Computed values

NaMo2O4 in C2/c
functional: r2SCAN+U
largest atom-resolved magnetic moment: 1.74 μB
J_s: 0.00 T
E(lowest non-FM order) − E(FM): -49 meV per magnetic atom